Q³ α-cristobalite SiO2(101) surface (4.9 SiOH nm⁻²), band of the antisymmetric Ru-C stretch of CH bonded to two C and Ru (mixed with the skeletal bend at CH bonded to two C and Ru; one mode per cell) at the reacting site before the step O-Ru(C5H5)* + H2O + H2O → O-Ru(OH)* + CpH + H2O (earlier: RuCp2 binds at O-H and loses Cp as CpH), 1.6 nm² cell by PBEsol → average length of the stretching bonds 2.079 Å